Computed values

Q: What does HSE06@PBE give for a freestanding sheet of Bi$_2$Sb$_2$Se$_3$Te$_3$ in Cm (layer count 2)?
A: The theoretical smallest direct gap is 0.674 eV.

Q: What does GGA-PBEsol give for the (110) surface of TaIrSi2 in Pmn21 (10.0 Å film)?
A: The work function is 4.73 eV.